## amorphous HfO2 with 6.7×10¹⁴ OH/cm², reaction O-H* + Y(MeCp)3 → O-Y(MeCp)2* + MeCpH (Y(MeCp)3 = tris(methylcyclopentadienyl)yttrium) at a full inhibitor layer of aniline (bound by aniline + OH* → C6H6N* + H2O; 4.2 per nm²), 1.19 nm² cell, gas at 10 Pa
transition-state theory on HSE06-D3(BJ)//r2SCAN+rVV10 results
remark: not checked against measurements; a surface atom is drawn up, over an unknown barrier; from a constrained structure, not a true saddle; one patch of a glass that a learned potential made; the final products' energy is unknown; with estimated vibrations
base-10 logarithm of the per-site net rate in s⁻¹ at 150 °C, assuming no competing reactions: -35.5
base-10 logarithm of the per-site net rate in s⁻¹ at 250 °C, assuming no competing reactions: -29.4
base-10 logarithm of the per-site net rate in s⁻¹ at 350 °C, assuming no competing reactions: -25.2

## bare W(110), reaction MoCl5 → MoCl5* (between the inhibitors) at a full inhibitor layer of CF3C2H4SH (bound by CF3C2H4SH → C3H4SF3* + ½ H2; 6.1 per nm²), less one molecule per cell,, 1.48 nm² cell, gas at 10 Pa
transition-state theory on optB88-vdW//r2SCAN+rVV10 results
remark: not checked against measurements; from a constrained structure, not a true saddle; the inhibitors move aside, over an unknown barrier; the reference layer relaxed to a lower form; the top may be a constrained point on the way into the layer; with estimated vibrations
base-10 logarithm of the per-site net rate in s⁻¹ at 250 °C, assuming no competing reactions: -11.4
base-10 logarithm of the per-site net rate in s⁻¹ at 400 °C, assuming no competing reactions: -9.1
base-10 logarithm of the per-site net rate in s⁻¹ at 550 °C, assuming no competing reactions: -7.7

## a-Si3N4 slab terminated by NH2 (4.3 nm⁻²) and NH (4.3 nm⁻²), reaction APTES → SiC9H23NO3* (in which the surface's N-Si bond parts; APTES = (3-aminopropyl)triethoxysilane), 1.16 nm² cell, gas at 10 Pa
transition-state theory on r2SCAN+rVV10 results
remark: this method missed its lab check on sticking probabilities; crowded by its periodic images; its edge-sharing tetrahedra may be unusually reactive; one patch of a glass that a learned potential made; other bonds change too; the product can fall back, so it assumes a further step that takes 1 s; the slab has a lower form
base-10 logarithm of the per-site net rate in s⁻¹ at 450 °C, assuming no competing reactions: -5.4

## clean Cu(111), reaction Hf(NMe2)4 → Hf(NMe2)3* + NMe2* (Hf(NMe2)4 = tetrakis(dimethylamido)hafnium) at a full inhibitor layer of butanoic acid (bound by nPrCOOH → C4H7O2* + ½ H2; 6.1 per nm²), less one molecule per cell,, 1.48 nm² cell, gas at 10 Pa
transition-state theory on optB88-vdW//r2SCAN+rVV10 results
remark: not checked against measurements; a higher saddle may lie on the way; a surface atom is drawn up, over an unknown barrier; an unconfirmed saddle; the inhibitors move aside, over an unknown barrier; the product can fall back, so it assumes a further step that takes 1 s; with estimated vibrations
base-10 logarithm of the per-site net rate in s⁻¹ at 150 °C, assuming no competing reactions: -40.8
base-10 logarithm of the per-site net rate in s⁻¹ at 250 °C, assuming no competing reactions: -36.6
base-10 logarithm of the per-site net rate in s⁻¹ at 350 °C, assuming no competing reactions: -33.6